amorphous InGaZnO4, In atom (bonded to 5 O; 3.66 Å from the defect) at an O vacancy (charge +2; the missing O was bonded to 1 In and 3 Zn; nearest metals Zn at 2.2 Å, In at 2.2 Å, Zn at 2.4 Å, Zn at 2.5 Å and Zn at 3.3 Å) | DFT-r2SCAN (remark: such values missed their lab check, which had only other elements; a learned potential made the glass; the sign means little, as η is near 1) | ¹¹⁵In quadrupolar coupling constant C_Q -197 MHz | EFG asymmetry parameter η 0.91